PBEsol run on HgZn4STe4 (space group I-4) (remark: without LO-TO splitting) finished: highest zone-center phonon = 283 cm-1
PBEsol run on MgZrAuAg (space group F-43m) (remark: without LO-TO splitting) finished: highest zone-center phonon = 242 cm-1
PET-OMAD-S+D3(BJ) (machine-learned potential) run on WAlO4 (space group C2/m), +2% biaxial strain in the (001) plane, other dimensions held (remark: without LO-TO splitting) finished: highest zone-center phonon = 834 cm-1
HSE06 run on OsLiF6 (space group P312) (remark: without LO-TO splitting) finished: highest zone-center phonon = 696 cm-1